We ran SevenNet-l3i5 (machine-learned potential) on rutile hafnia and found that its ΔE relative to Pca21 is -5.66 meV/atom. When zirconium diselenide (ZrSe$_2$) (space group P2$_1$/c, monoclinic) is calculated with SCAN (remark: doubtful: it includes the strain energy of another functional's geometry), the ΔE relative to Pca21 is -33.70 meV/atom.